Calculated properties

tetragonal Mn₂Pd₃ [I4/mmm, tetragonal]; DFT-r2SCAN; V/N 14.8 Å³ per atom